Computed values

Q: What does r2SCAN+rVV10 give for BaCu2BiSb in P4/nmm, No. 129?
A: The heat of formation is -0.50 eV atom⁻¹.

Experiment gives Zn2P2O7 (C2/c) a formation enthalpy of -600 kcal/mol (single crystal, 298.15 K).
Task: estimate the r²SCAN result for β-Zn2P2O7.
Answer: heat of formation -2.18 eV atom⁻¹